1. Hf₂Hg (I4/mmm): r2SCAN meta-GGA square root of the per-axis mean-square displacement (MSD) of Hf at 0 K 0.032 Å, square root of the per-axis mean-square displacement (MSD) of Hg at 0 K 0.037 Å
2. SrMgTe₂ (R-3m): r²SCAN+rVV10 square root of the per-axis mean-square displacement (MSD) of Sr at 0 K 0.045 Å, square root of the per-axis mean-square displacement (MSD) of Mg at 0 K 0.069 Å, square root of the per-axis mean-square displacement (MSD) of Te at 0 K 0.041 Å
3. Hg3Te2Cl2 (I213): r²SCAN+rVV10 square root of the per-axis mean-square displacement (MSD) of Hg at 0 K 0.051 Å, square root of the per-axis mean-square displacement (MSD) of Te at 0 K 0.043 Å, square root of the per-axis mean-square displacement (MSD) of Cl at 0 K 0.070 Å
4. MgCoSiO₄ olivine: r²SCAN+U square root of the per-axis mean-square displacement (MSD) of Mg at 0 K 0.050 Å, square root of the per-axis mean-square displacement (MSD) of Co at 0 K 0.040 Å, square root of the per-axis mean-square displacement (MSD) of Si at 0 K 0.040 Å, square root of the per-axis mean-square displacement (MSD) of O at 0 K 0.053 Å
5. Nb2CS2 (R-3m): r²SCAN+rVV10 square root of the per-axis mean-square displacement (MSD) of Nb at 0 K 0.034 Å, square root of the per-axis mean-square displacement (MSD) of C at 0 K 0.052 Å, square root of the per-axis mean-square displacement (MSD) of S at 0 K 0.045 Å
6. grossite CaAl₄O₇: r2SCAN meta-GGA square root of the per-axis mean-square displacement (MSD) of Ca at 0 K 0.048 Å, square root of the per-axis mean-square displacement (MSD) of Al at 0 K 0.044 Å, square root of the per-axis mean-square displacement (MSD) of O at 0 K 0.056 Å
7. TiMo2AlC2 (P63/mmc): r2SCAN meta-GGA square root of the per-axis mean-square displacement (MSD) of Ti at 0 K 0.036 Å, square root of the per-axis mean-square displacement (MSD) of Mo at 0 K 0.031 Å, square root of the per-axis mean-square displacement (MSD) of Al at 0 K 0.052 Å, square root of the per-axis mean-square displacement (MSD) of C at 0 K 0.049 Å
8. beta-K2SO4-type Cs2SeO4 (Pnma): r2SCAN meta-GGA square root of the per-axis mean-square displacement (MSD) of Cs at 0 K 0.049 Å, square root of the per-axis mean-square displacement (MSD) of Se at 0 K 0.044 Å, square root of the per-axis mean-square displacement (MSD) of O at 0 K 0.078 Å
9. SrO₂ (C2/c): r2SCAN meta-GGA square root of the per-axis mean-square displacement (MSD) of Sr at 0 K 0.040 Å, square root of the per-axis mean-square displacement (MSD) of O at 0 K 0.064 Å
10. TmHg (Pm-3m): r2SCAN meta-GGA square root of the per-axis mean-square displacement (MSD) of Tm at 0 K 0.037 Å, square root of the per-axis mean-square displacement (MSD) of Hg at 0 K 0.041 Å
11. layered antiperovskite Na₄OI₂: r2SCAN meta-GGA square root of the per-axis mean-square displacement (MSD) of Na at 0 K 0.073 Å, square root of the per-axis mean-square displacement (MSD) of O at 0 K 0.064 Å, square root of the per-axis mean-square displacement (MSD) of I at 0 K 0.048 Å
12. Cs₃Sr₂UTe₆ (C2/m): r²SCAN+rVV10 square root of the per-axis mean-square displacement (MSD) of Cs at 0 K 0.051 Å, square root of the per-axis mean-square displacement (MSD) of Sr at 0 K 0.047 Å, square root of the per-axis mean-square displacement (MSD) of U at 0 K 0.032 Å, square root of the per-axis mean-square displacement (MSD) of Te at 0 K 0.043 Å
13. LiAlB2O5 (C2/c): r2SCAN meta-GGA square root of the per-axis mean-square displacement (MSD) of Li at 0 K 0.089 Å, square root of the per-axis mean-square displacement (MSD) of Al at 0 K 0.047 Å, square root of the per-axis mean-square displacement (MSD) of B at 0 K 0.056 Å, square root of the per-axis mean-square displacement (MSD) of O at 0 K 0.062 Å
14. fluorite-type RaF₂: r2SCAN meta-GGA square root of the per-axis mean-square displacement (MSD) of Ra at 0 K 0.033 Å, square root of the per-axis mean-square displacement (MSD) of F at 0 K 0.069 Å
15. Ca₂YSbO₆ (Pc): r2SCAN meta-GGA square root of the per-axis mean-square displacement (MSD) of Ca at 0 K 0.047 Å, square root of the per-axis mean-square displacement (MSD) of Y at 0 K 0.038 Å, square root of the per-axis mean-square displacement (MSD) of Sb at 0 K 0.029 Å, square root of the per-axis mean-square displacement (MSD) of O at 0 K 0.059 Å
16. Li₂PaWO₆ (P-1): r2SCAN meta-GGA square root of the per-axis mean-square displacement (MSD) of Li at 0 K 0.087 Å, square root of the per-axis mean-square displacement (MSD) of Pa at 0 K 0.027 Å, square root of the per-axis mean-square displacement (MSD) of W at 0 K 0.027 Å, square root of the per-axis mean-square displacement (MSD) of O at 0 K 0.060 Å
17. Ga₃O₃(AsO₄) (R3m): r2SCAN meta-GGA square root of the per-axis mean-square displacement (MSD) of Ga at 0 K 0.037 Å, square root of the per-axis mean-square displacement (MSD) of As at 0 K 0.034 Å, square root of the per-axis mean-square displacement (MSD) of O at 0 K 0.059 Å
18. Zr₂Ni₂Sn (P4₂/mnm): r2SCAN meta-GGA square root of the per-axis mean-square displacement (MSD) of Zr at 0 K 0.037 Å, square root of the per-axis mean-square displacement (MSD) of Ni at 0 K 0.043 Å, square root of the per-axis mean-square displacement (MSD) of Sn at 0 K 0.035 Å
19. ScPS₄ (P-1): r²SCAN+rVV10 square root of the per-axis mean-square displacement (MSD) of Sc at 0 K 0.050 Å, square root of the per-axis mean-square displacement (MSD) of P at 0 K 0.048 Å, square root of the per-axis mean-square displacement (MSD) of S at 0 K 0.055 Å
20. ZnTi(BO₃)₂ (P2₁/c): r2SCAN meta-GGA square root of the per-axis mean-square displacement (MSD) of Zn at 0 K 0.045 Å, square root of the per-axis mean-square displacement (MSD) of Ti at 0 K 0.039 Å, square root of the per-axis mean-square displacement (MSD) of B at 0 K 0.052 Å, square root of the per-axis mean-square displacement (MSD) of O at 0 K 0.054 Å
21. Zn₄B₂S₆O₂₅ (P-3): r2SCAN meta-GGA square root of the per-axis mean-square displacement (MSD) of Zn at 0 K 0.045 Å, square root of the per-axis mean-square displacement (MSD) of B at 0 K 0.052 Å, square root of the per-axis mean-square displacement (MSD) of S at 0 K 0.041 Å, square root of the per-axis mean-square displacement (MSD) of O at 0 K 0.061 Å
22. Mg4P6N12S (I-43m): r2SCAN meta-GGA square root of the per-axis mean-square displacement (MSD) of Mg at 0 K 0.052 Å, square root of the per-axis mean-square displacement (MSD) of P at 0 K 0.037 Å, square root of the per-axis mean-square displacement (MSD) of N at 0 K 0.051 Å, square root of the per-axis mean-square displacement (MSD) of S at 0 K 0.050 Å
23. NbBO4 (I41/amd): r2SCAN meta-GGA square root of the per-axis mean-square displacement (MSD) of Nb at 0 K 0.028 Å, square root of the per-axis mean-square displacement (MSD) of B at 0 K 0.048 Å, square root of the per-axis mean-square displacement (MSD) of O at 0 K 0.049 Å
24. CsI₃ (Pnma): r²SCAN+rVV10 square root of the per-axis mean-square displacement (MSD) of Cs at 0 K 0.055 Å, square root of the per-axis mean-square displacement (MSD) of I at 0 K 0.053 Å
25. InSbS (C2/m): r²SCAN+rVV10 square root of the per-axis mean-square displacement (MSD) of In at 0 K 0.044 Å, square root of the per-axis mean-square displacement (MSD) of Sb at 0 K 0.044 Å, square root of the per-axis mean-square displacement (MSD) of S at 0 K 0.056 Å
26. zinc-blende CdTe (F-43m): r²SCAN+rVV10 square root of the per-axis mean-square displacement (MSD) of Cd at 0 K 0.049 Å, square root of the per-axis mean-square displacement (MSD) of Te at 0 K 0.043 Å
27. ordered Ga₀.₅Al₀.₅F₃ (R-3): r2SCAN meta-GGA square root of the per-axis mean-square displacement (MSD) of Ga at 0 K 0.036 Å, square root of the per-axis mean-square displacement (MSD) of Al at 0 K 0.043 Å, square root of the per-axis mean-square displacement (MSD) of F at 0 K 0.058 Å
28. Pt₅ZnAs (P4/mmm): r2SCAN meta-GGA square root of the per-axis mean-square displacement (MSD) of Pt at 0 K 0.032 Å, square root of the per-axis mean-square displacement (MSD) of Zn at 0 K 0.046 Å, square root of the per-axis mean-square displacement (MSD) of As at 0 K 0.038 Å
29. AuSn (Pnma): r2SCAN meta-GGA square root of the per-axis mean-square displacement (MSD) of Au at 0 K 0.039 Å, square root of the per-axis mean-square displacement (MSD) of Sn at 0 K 0.044 Å
30. K2Cu(SO4)Cl2 (Pnma): r2SCAN meta-GGA square root of the per-axis mean-square displacement (MSD) of K at 0 K 0.065 Å, square root of the per-axis mean-square displacement (MSD) of Cu at 0 K 0.055 Å, square root of the per-axis mean-square displacement (MSD) of S at 0 K 0.049 Å, square root of the per-axis mean-square displacement (MSD) of Cl at 0 K 0.064 Å, square root of the per-axis mean-square displacement (MSD) of O at 0 K 0.070 Å
31. SrZnZr₂N₄ (Cmcm): r2SCAN meta-GGA square root of the per-axis mean-square displacement (MSD) of Sr at 0 K 0.039 Å, square root of the per-axis mean-square displacement (MSD) of Zn at 0 K 0.037 Å, square root of the per-axis mean-square displacement (MSD) of Zr at 0 K 0.036 Å, square root of the per-axis mean-square displacement (MSD) of N at 0 K 0.055 Å
32. SrLu₂O₄ (Cmcm): r2SCAN meta-GGA square root of the per-axis mean-square displacement (MSD) of Sr at 0 K 0.039 Å, square root of the per-axis mean-square displacement (MSD) of Lu at 0 K 0.029 Å, square root of the per-axis mean-square displacement (MSD) of O at 0 K 0.055 Å